DFT results

Sr3CaH8 (I4/mmm) by PBEsol => elastic constant C33 76.19 GPa, elastic constant C44 26.14 GPa, Poisson's ratio (Hill average) 0.224, longitudinal speed of sound in a polycrystal 5.180 km/s, transverse speed of sound in a polycrystal 3.088 km/s, elastic Debye temperature 409.5 K
tetragonal CaLaRu2Sn2 (P4mm, #99) by HSE06 => elastic constant C33 100.9 GPa, elastic constant C44 20.98 GPa, Poisson's ratio (Hill average) 0.273, longitudinal speed of sound in a polycrystal 4.150 km/s, transverse speed of sound in a polycrystal 2.319 km/s, elastic Debye temperature 265.2 K
rhombohedral Na2MnSnI6 (R3, #146) by HISS => elastic constant C33 29.86 GPa, elastic constant C44 9.14 GPa, largest spin moment on one atom 4.754 μB, Poisson's ratio (Hill average) 0.326, longitudinal speed of sound in a polycrystal 2.625 km/s, transverse speed of sound in a polycrystal 1.333 km/s
Sr2RuCuSi2 (P-4m2) by PBEsol => elastic constant C33 27.21 GPa, elastic constant C44 24.95 GPa, Drude plasma energy (mean over directions) 3.046 eV, Drude plasma energy (in the basal plane) 3.241 eV, Drude plasma energy (along c) 2.611 eV, resistivity times mean free path, ρλ (mean over directions) 22.02 10⁻¹⁶ Ω m²
tetragonal WMo2Pt (P42/mmc, #131) by PBEsol => elastic constant C33 565.5 GPa, elastic constant C44 61.80 GPa, Poisson's ratio (Hill average) 0.346, longitudinal speed of sound in a polycrystal 5.322 km/s, transverse speed of sound in a polycrystal 2.582 km/s, elastic Debye temperature 347.8 K
Pb2MgS2Se (P-3m1) by PBEsol => elastic constant C33 99.37 GPa, elastic constant C44 44.29 GPa, Poisson's ratio (Hill average) 0.288, longitudinal speed of sound in a polycrystal 3.908 km/s, transverse speed of sound in a polycrystal 2.132 km/s, elastic Debye temperature 246.2 K
hexagonal SrPdAu4 (P-6m2, #187) by HSE06 => elastic constant C33 190.2 GPa, elastic constant C44 33.36 GPa, Poisson's ratio (Hill average) 0.330, longitudinal speed of sound in a polycrystal 3.448 km/s, transverse speed of sound in a polycrystal 1.739 km/s, elastic Debye temperature 210.8 K
HfTi2MoN4 (P3m1) by PBEsol => elastic constant C33 561.9 GPa, elastic constant C44 91.93 GPa, Poisson's ratio (Hill average) 0.302, longitudinal speed of sound in a polycrystal 7.381 km/s, transverse speed of sound in a polycrystal 3.934 km/s, elastic Debye temperature 608.6 K